{"compound": "monoclinic ZnMg4CdTe6", "space_group": "Cm", "method": "SevenNet-l3i5+D3(BJ) (machine-learned potential)", "shear modulus (Hill average) [GPa]": 11.56, "Young's modulus (Hill average) [GPa]": 31.65, "highest zone-centre vibration of the computed cell [cm⁻¹]": 256.0, "energy of mixing from CdZn5Te6 and CdMg5Te6 in the Cm structure [meV/atom]": 6.079, "Poisson's ratio (Hill average)": 0.369, "longitudinal speed of sound in a polycrystal [km/s]": 3.546}
{"compound": "cubic GaAl3Mn16Ti4", "space_group": "P-43m", "method": "PET-OMat-S (machine-learned potential)", "shear modulus (Hill average) [GPa]": 67.13, "Young's modulus (Hill average) [GPa]": 179.8, "highest zone-centre vibration of the computed cell [cm⁻¹]": 382.1, "energy of mixing from TiMn4Al and TiMn4Ga in the F-43m structure [meV/atom]": -0.467, "Poisson's ratio (Hill average)": 0.339, "longitudinal speed of sound in a polycrystal [km/s]": 6.354}
{"compound": "monoclinic yttrium disulfide", "space_group": "P2_1/c", "method": "PET-MAD-S 1.6 (machine-learned potential)", "shear modulus (Hill average) [GPa]": 43.93, "Young's modulus (Hill average) [GPa]": 112.2, "Poisson's ratio (Hill average)": 0.277, "longitudinal speed of sound in a polycrystal [km/s]": 5.833, "transverse speed of sound in a polycrystal [km/s]": 3.237, "elastic Debye temperature [K]": 394.1}
{"compound": "tetragonal CuCaSrSb", "space_group": "I-4m2", "method": "GGA-PBEsol", "shear modulus (Hill average) [GPa]": 23.65, "Young's modulus (Hill average) [GPa]": 59.56, "energy of mixing from Sr2CuSb and Ca2CuSb in the Fm-3m structure [meV/atom]": 13.39, "Poisson's ratio (Hill average)": 0.259, "longitudinal speed of sound in a polycrystal [km/s]": 3.873, "transverse speed of sound in a polycrystal [km/s]": 2.209}
{"compound": "orthorhombic Al3Ni4Fe", "space_group": "Cmmm", "method": "PET-OMat-S (machine-learned potential)", "remark": "not the ground state", "shear modulus (Hill average) [GPa]": 55.78, "Young's modulus (Hill average) [GPa]": 150.1, "highest zone-centre vibration of the computed cell [cm⁻¹]": 350.1, "Poisson's ratio (Hill average)": 0.345, "longitudinal speed of sound in a polycrystal [km/s]": 6.036, "transverse speed of sound in a polycrystal [km/s]": 2.934}
{"compound": "rhombohedral barium metatitanate", "method": "GGA-PBEsol", "remark": "doubtful: two programs disagree under PBEsol", "shear modulus (Hill average) [GPa]": 58.75, "Young's modulus (Hill average) [GPa]": 152.0, "Poisson's ratio (Hill average)": 0.294, "longitudinal speed of sound in a polycrystal [km/s]": 5.741, "transverse speed of sound in a polycrystal [km/s]": 3.103, "elastic Debye temperature [K]": 442.0, "measured": "BaTiO3 (P4mm): shear modulus 37 GPa (298 K), Young's modulus 110 GPa (ceramic, poled), longitudinal speed of sound 5.47 km/s (thickness mode of piezoelectric plate), transverse speed of sound 3.03 km/s (density 5.5 g/cm3); BaTiO3 (tetragonal, P4mm): Poisson's ratio 0.332 (293 K, polycrystal average from single-crystal data)"}
{"compound": "hexagonal Ga3Hg2Ba", "space_group": "P6/mmm", "method": "PET-MAD-S 1.6 (machine-learned potential)", "shear modulus (Hill average) [GPa]": 12.77, "Young's modulus (Hill average) [GPa]": 34.86, "elastic constant C11 [GPa]": 65.00, "elastic constant C12 [GPa]": 30.09, "elastic constant C13 [GPa]": 35.41, "elastic constant C33 [GPa]": 56.64}
{"compound": "monoclinic SnGe5Se3Te3", "space_group": "Cm", "method": "PET-OMat-S (machine-learned potential)", "shear modulus (Hill average) [GPa]": 18.13, "Young's modulus (Hill average) [GPa]": 45.73, "Poisson's ratio (Hill average)": 0.261, "longitudinal speed of sound in a polycrystal [km/s]": 3.152, "transverse speed of sound in a polycrystal [km/s]": 1.792, "elastic Debye temperature [K]": 197.7}